{"compound": "monoclinic zirconia", "system": "chlorine–hydrogen complex (Cl_O–H_i), charge -1, spin 1/2, on the O site with 3 Zr at a mean 2.09 Å, about C1 symmetry, nucleus: Zr with 7 O at 2.05 to 2.34 Å and 1 Cl at 3.28 Å, 4.02 Å from the atom with the most spin", "method": "r2SCAN on HSE06 geometries", "remark": "hardly checked against measurements for such a metal; the orbital term is left out, and may be large; the isotropic part lacks core polarization; in a test radical the isotropic part was over 25% off the all-electron value", "axial ⁹¹Zr hyperfine coupling b (A∥ = a + 2b) [MHz]": 1.05}
{"compound": "ordered Hf0.5Zr0.5O2", "space_group": "Pc", "system": "tantalum–yttrium complex (Ta_Hf–Y_Zr), polar orthorhombic phase, Hf and Zr in alternate (001) planes, charge -1, spin 1/2, about C1 symmetry, nucleus: Zr with 7 O at 2.05 to 2.25 Å, 3.46 Å from the atom with the most spin", "method": "r2SCAN on HSE06 geometries", "remark": "hardly checked against measurements for such a metal; the isotropic part lacks core polarization; in a test radical the isotropic part was over 25% off the all-electron value", "axial ⁹¹Zr hyperfine coupling b (A∥ = a + 2b) [MHz]": -0.57}